compound & space group & method & RPA energy relative to the other polymorph [meV per atom] \\
\hline
VN & P6$_{3}$/mmc, hexagonal & the RPA on two polymorphs (on r²SCAN's orbitals) & 91 \\
CaSc2O4 & Fd-3m & the RPA on two polymorphs (on r²SCAN's orbitals) & 31 \\
TlVO$_{3}$ & P2$_{1}$/m, monoclinic & the RPA on two polymorphs (on r²SCAN's orbitals) & 14 \\